First-principles data

PET-OMat-S (machine-learned potential) predicts that chalcopyrite ZnGeAs2 (+3.6% biaxial strain parallel to (110)) has a lowest zone-center optical phonon frequency (negative if imaginary) of 72.19 cm⁻¹.
hybrid DFT (HSE06) predicts that ordered PbS0.2Se0.6Te0.2 in I4mm has a lowest zone-center optical phonon frequency (negative if imaginary) of -63.31 cm⁻¹.
DFT (r2SCAN) predicts that CrO2 in Pa-3 has a lowest zone-center optical phonon frequency (negative if imaginary) of 227.9 cm⁻¹.
DFT (PBEsol) gives ordered Lu2TiMg0.5Zn0.5N in I4/mmm a lowest zone-center optical phonon frequency (negative if imaginary) of -48.93 cm⁻¹.